Simulation summary

According to DFT (PBEsol), Sn6C5 (C2/m, #12) (+2.25% shear deformation between [010] and [001]) has a density of states within about 0.4 eV of the Fermi level of 0.292 states/eV per atom, an energy relative to the unstrained cell of 1.613 meV/atom and a shear stress of 1.476 GPa.
According to DFT (r2SCAN), PtFe6Mn (P4/mmm, #123) has a calculated band gap of 0.00 eV.
According to DFT (PBE), AlGa2InSe6 (Cm, #8) has a density of 4.815 g/cm³, a mean distance to the nearest neighbour of 2.477 Å, a lattice constant a of 18.68 Å, a lattice constant b of 3.826 Å, a lattice constant c of 7.410 Å and a β of the conventional cell of 100.5 °.
According to SevenNet-l3i5 (machine-learned potential), SnMgO2 (P4mm, #99) (remark: doubtful: it includes the strain energy of another functional's geometry) has an energy of formation of -1.75 eV per atom.